DFT results

Task: estimate the harmonic transition-state theory on RPBE//rev-vdW-DF2 result for the reaction cyclo[BBB]* → BBB* on Mo(110).
Answer: log₁₀ of the forward rate constant k<sub>f</sub> (s⁻¹) at 200 °C 12.1, log₁₀ of the forward rate constant k<sub>f</sub> (s⁻¹) at 300 °C 12.3, log₁₀ of the forward rate constant k<sub>f</sub> (s⁻¹) at 400 °C 12.4 and log10(k_−1/s⁻¹), reverse step, T = 300 °C 4.3